Simulation summary

According to PBEsol, tetragonal Zn2N (P4_2/mnm) has a near-Fermi-level density of states (DOS, window half-width ≈ 0.2 eV) of 0.428 states/eV per atom.
At the optB88-vdW level, hexagonal MoTaS2Se2 (P-6m2) shows a near-Fermi-level density of states (DOS, window half-width ≈ 0.2 eV) of 0.467 states/eV per atom.
At the GAM level, Nb4P5 (I4/m) (-1% biaxial strain in the (001) plane) shows a near-Fermi-level density of states (DOS, window half-width ≈ 0.2 eV) of 0.510 states/eV per atom.
According to PBEsol, monoclinic Pb2HgSnTeSe3 (Pm) (under 1.5 GPa) has a near-Fermi-level density of states (DOS, window half-width ≈ 0.2 eV) of 0.177 states/eV per atom.
According to HSE06, hexagonal Pd2BiTe (P-6m2) (ε_[1-100] = +1.2%, uniaxial) has a near-Fermi-level density of states (DOS, window half-width ≈ 0.2 eV) of 0.385 states/eV per atom, an average electron speed at the Fermi level of 6.544 10⁵ m/s, an energy relative to the unstrained structure of 0.389 meV per atom and a longitudinal stress in uniaxial tension (+) or compression (−) of 0.587 GPa.
According to LAK, Ag6Sn (R-3m) has a near-Fermi-level density of states (DOS, window half-width ≈ 0.2 eV) of 0.251 states/eV per atom.
At the r2SCAN level, orthorhombic Pt2GeSi (Pmma) shows a near-Fermi-level density of states (DOS, window half-width ≈ 0.2 eV) of 0.168 states/eV per atom.
At the r2SCAN level, tetragonal V4WIr5 (P4/mmm) shows a near-Fermi-level density of states (DOS, window half-width ≈ 0.2 eV) of 0.932 states/eV per atom.
At the MS-B86bl level, B2 MgY shows a near-Fermi-level density of states (DOS, window half-width ≈ 0.2 eV) of 1.200 states/eV per atom and an average electron speed at the Fermi level of 3.307 10⁵ m/s.
At the optB88-vdW level, tetragonal TaAuCu (P4/nmm) shows a near-Fermi-level density of states (DOS, window half-width ≈ 0.2 eV) of 0.359 states/eV per atom.
At the LDA level, rhombohedral Nb3W3Ga2 (R32) shows a near-Fermi-level density of states (DOS, window half-width ≈ 0.2 eV) of 1.015 states/eV per atom.
According to r2SCAN, orthorhombic RhCo2Ni (Pmm2) (under biaxial strain of +0.75% in the (001) plane) has a near-Fermi-level density of states (DOS, window half-width ≈ 0.2 eV) of 0.655 states/eV per atom, an average electron speed at the Fermi level of 3.757 10⁵ m/s, a near-EF spin polarization of -50.57 % and a largest local magnetic moment (spin contribution) of 2.011 Bohr magnetons.